Computed values

WTe3O12 [Pmm2]; rev-vdW-DF2 (remark: doubtful); density of electronic states g(E) within roughly 0.4 eV on either side of the Fermi level 0.220 states/eV per atom
ordered TiSi0.5Ge1.5 [C222]; DFT (PBEsol) (remark: doubtful: the average over energy may be far from the value at the Fermi level itself, and can even change the other way); density of electronic states g(E) within roughly 0.4 eV on either side of the Fermi level 0.358 states/eV per atom
TiRu3O8 [C2/m], -1% uniaxial strain along [001]; optB88-vdW; density of electronic states g(E) within roughly 0.4 eV on either side of the Fermi level 0.713 states/eV per atom; E_strain 0.242 meV/atom; uniaxial stress (tension positive) -0.743 GPa
MnPt6Ni5 [P4/mmm], +2% biaxial strain in the (001) plane, other dimensions held; DFT (PBE); density of electronic states g(E) within roughly 0.4 eV on either side of the Fermi level 1.375 states/eV per atom; spin polarization around the Fermi energy -41.01 %; largest single-site spin moment (m_max) 3.781 μ_B; half-trace of the in-plane stress tensor (compression negative) 7.972 GPa
WAl2NbCo8 [P3m1]; DFT-LDA; density of electronic states g(E) within roughly 0.4 eV on either side of the Fermi level 1.234 states/eV per atom; spin polarization around the Fermi energy -5.52 %; largest single-site spin moment (m_max) 0.276 μ_B
MgSn5O6 [P3m1], on the lattice of MgZn5O6; DFT (PBE); density of electronic states g(E) within roughly 0.4 eV on either side of the Fermi level 0.275 states/eV per atom
La5Sb3 [P63/mcm]; PBE+D3(BJ); density of electronic states g(E) within roughly 0.4 eV on either side of the Fermi level 0.929 states/eV per atom
NbWMo2S8 [Cm], at 1.5 GPa; GFN1-xTB (tight binding); density of electronic states g(E) within roughly 0.4 eV on either side of the Fermi level 0.318 states/eV per atom
La2NiIn5Ga5 [I-4m2], +1.6% biaxial strain in the (001) plane; DFT (PBE); density of electronic states g(E) within roughly 0.4 eV on either side of the Fermi level 0.384 states/eV per atom; E_strain 3.708 meV/atom; half-trace of the in-plane stress tensor (compression negative) 1.465 GPa
rhombohedral Sb [R-3m]; DFT (PBEsol) (remark: doubtful); density of electronic states g(E) within roughly 0.4 eV on either side of the Fermi level 0.167 states/eV per atom
AlB5N4Sb2 [Cm]; DFT (PBEsol) (remark: doubtful); density of electronic states g(E) within roughly 0.4 eV on either side of the Fermi level 0.081 states/eV per atom
elemental iron [I4/mmm], +2.4% uniaxial strain along [001]; DFT (r2SCAN); density of electronic states g(E) within roughly 0.4 eV on either side of the Fermi level 1.085 states/eV per atom; largest normal-mode wavenumber at the simulation cell's Brillouin-zone center 295.0 cm⁻¹; largest single-site spin moment (m_max) 2.550 μ_B; E_strain 4.014 meV/atom; uniaxial stress (tension positive) 5.038 GPa; vs lab value: unstrained Fe (γ (fcc)): ordered moment 0.7 μB (for Fe, precipitates in fcc copper, 1.5-4.6 K, neutron diffraction)
Mn2FeTe3 [R-3c], at 8 GPa; revPBE; density of electronic states g(E) within roughly 0.4 eV on either side of the Fermi level 0.971 states/eV per atom; spin polarization around the Fermi energy -21.70 %; largest single-site spin moment (m_max) 1.504 μ_B
HfTiTa2Nb2C6 [P3m1]; DFT-LDA; density of electronic states g(E) within roughly 0.4 eV on either side of the Fermi level 0.304 states/eV per atom
HfTeSe [P-3m1]; optB88-vdW; density of electronic states g(E) within roughly 0.4 eV on either side of the Fermi level 0.171 states/eV per atom
HfVO4 [P-421m], no spin; TPSS (remark: doubtful); density of electronic states g(E) within roughly 0.4 eV on either side of the Fermi level 0.569 states/eV per atom
ordered PbGe2.5Si2.5 [P3m1], +1.6% biaxial strain in the (0001) plane, other dimensions held; DFT (r2SCAN); density of electronic states g(E) within roughly 0.4 eV on either side of the Fermi level 0.075 states/eV per atom; E_strain 5.994 meV/atom; half-trace of the in-plane stress tensor (compression negative) 2.441 GPa
Hf4S3SeTe4 [P3m1]; DFT-LDA; density of electronic states g(E) within roughly 0.4 eV on either side of the Fermi level 0.246 states/eV per atom
Nb3W2Si3 [P63/mcm]; DFT (PBE); density of electronic states g(E) within roughly 0.4 eV on either side of the Fermi level 0.712 states/eV per atom
Hf5CuSn3 [P63/mcm], +2% biaxial strain in the (0001) plane; DFT (r2SCAN); density of electronic states g(E) within roughly 0.4 eV on either side of the Fermi level 0.687 states/eV per atom; E_strain 13.98 meV/atom; half-trace of the in-plane stress tensor (compression negative) 5.241 GPa
HfZrVRe3 [P63mc], +3% biaxial strain in the (0001) plane, other dimensions held; DFT (PBEsol); density of electronic states g(E) within roughly 0.4 eV on either side of the Fermi level 0.809 states/eV per atom; E_strain 54.02 meV/atom; half-trace of the in-plane stress tensor (compression negative) 16.02 GPa
ordered Zr0.25Ti0.75Si [Pm], +1% biaxial strain in the (100) plane; DFT (PBEsol); density of electronic states g(E) within roughly 0.4 eV on either side of the Fermi level 0.397 states/eV per atom; E_strain 2.763 meV/atom; half-trace of the in-plane stress tensor (compression negative) 3.072 GPa
NbWO4 [Pmn21], +2.4% biaxial strain in the (001) plane; DFT (PBE); density of electronic states g(E) within roughly 0.4 eV on either side of the Fermi level 0.463 states/eV per atom; E_strain 11.89 meV/atom; half-trace of the in-plane stress tensor (compression negative) 6.895 GPa
MgCo6Ge6 [P6/mmm], -0.5% biaxial strain in the (10-10) plane; DFT (PBEsol); density of electronic states g(E) within roughly 0.4 eV on either side of the Fermi level 0.551 states/eV per atom; E_strain 0.780 meV/atom; half-trace of the in-plane stress tensor (compression negative) -2.045 GPa